Simulation summary

compound & symmetry & method & remark & density of states within about 0.4 eV of the Fermi level [states/eV per atom] \\
\hline
Ca$_2$Au$_4$Zn$_3$Sn & P$\bar{4}$m2, no. 115 & r2SCAN & - & 0.364 \\
Au$_3$Ag$_{12}$Cu & P4/mmm, no. 123 & HSE06 & doubtful & 0.249 \\